DFT results

| Crystal | Space group | System | Theory | Ionization potential [eV] |
|---|---|---|---|---|
| β-CoSO4 | - | (100) slab, terminated by a half-occupied layer of Co over 3 O, from the bulk band edges | r²SCAN+U | 7.8 |
| Hf3SiO8 | P-43m | (111) slab, terminated by O over 3 O and Hf3Si, from the bulk band edges | DFT-HSE06 | 7.9 |
| Al2Se3O12 | R-3 | (01-12) slab, terminated by a half-occupied layer of O over a half-occupied layer of O and O, from the bulk band edges | DFT-r2SCAN | 9.5 |
| TiCsF4 | P4/nmm | (001) slab, terminated by a half-occupied layer of Cs over Cs, from the bulk band edges | r²SCAN+U | 2.7 |
| InSb2S4F | C2/m | (20-1) surface, ending in 2 S over Sb, from the bulk band edges | r²SCAN+rVV10 | 5.8 |
| Ta2O5 | Pmma | (211) slab, terminated by a half-occupied layer of O over a half-occupied layer of O, a half-occupied layer of O and O, from the bulk band edges | DFT-HSE06 | 9.5 |
| Na2Cu2ZrS4 | C2/m | (20-1) surface, ending in Cu over Na, from the bulk band edges | DFT-r2SCAN | 4.0 |
| V2MgAg2BaO8 | P-3 | (10-10) slab, terminated by O (out of AgVO2) over AgVO (out of AgVO2) and O, from the bulk band edges | DFT-r2SCAN | 7.0 |